Calculated properties

| Compound | Symmetry | Theory | Result |
|---|---|---|---|
| HfVPd6 | Fm-3m | DFT (r2SCAN) | volumetric mass density 11.82 g/cm3; decomposition energy ΔE_d (compound minus competing phases) 4 meV/atom; energy of cohesion 5.03 eV per atom; DOS at E_F 0.36 per eV per atom |
| BeMgTe₂ | P3m1, #156 | hybrid DFT (HSE06) | calculated lowest direct bandgap 2.63 eV |
| Be₂Sb₂O₇(001) surface | P-1, #2 | DFT (PBEsol) | γ_surf 1.0 J m⁻² |
| Ni₃Bi₄S₉ | C2/m, #12 | r²SCAN+rVV10 | magnetization M 0.0 μB/atom |
| CoNiO₃ | R3, #146 | r²SCANh | calculated lowest direct bandgap 1.63 eV; volumetric mass density 6.39 g/cm3; decomposition energy ΔE_d (compound minus competing phases) 43 meV/atom |
| CoHf₂SrP₄ | P-6m2, #187 | DFT (r2SCAN) | volumetric mass density 6.95 g/cm3; decomposition energy ΔE_d (compound minus competing phases) 210 meV/atom; energy of cohesion 5.08 eV per atom; DOS at E_F 0.19 per eV per atom |
| Cr2InAs3 | Pmn21 | r²SCAN+rVV10 | ΔH_f -0.3 eV per atom |
| Sr2NiGa5Si | Pmma | PET-MAD, harmonic, on a structure that the potential relaxed and DFT didn't | lowest zone-center optical phonon frequency (MLIP, imaginary shown as negative) -122 cm-1; highest Γ-point phonon frequency without LO-TO splitting (machine-learning potential) 435 cm-1; MLIP-predicted frequency of the softest cell-doubling mode (negative for an unstable mode) -122 cm-1; largest imaginary phonon frequency from a machine-learning potential (given as negative, 0 if none) -122 cm-1; upper limit of the phonon spectrum predicted by an ML potential 440 cm-1 |
| CuF | P3121 | r²SCAN+U | calculated VBM–CBM gap 0.6 eV |
| MoTiC₂ | R-3m, #166 | PBEsol+DMFT at 600 K with a fixed double counting, paramagnetic | DMFT spectral gap in the paramagnetic state 0.0 eV; DMFT mass renormalization 1.09; linear specific-heat coefficient γ (DMFT, per f.u.) 3.4 mJ/(mol K²); maximum DMFT instantaneous local moment √⟨m_z²⟩ 1.73 μB; largest persistent on-site moment along one axis in the paramagnetic DMFT solution 0.09 μB |
| FeRuAl2 | Fm-3m | DFT (r2SCAN) | mean atomic volume 13 Å³/atom |
| Mg₃Si₄B₆F₄₀ | P-3, #147 | G0W0 with the Bethe-Salpeter equation (from r²SCAN) | calculated optical band gap (G0W0-BSE) 11.27 eV; energy of the lowest-lying direct excitonic state at the G₀W₀+BSE level 11.29 eV; calculated excitonic binding energy entering the optical bandgap 2.75 eV |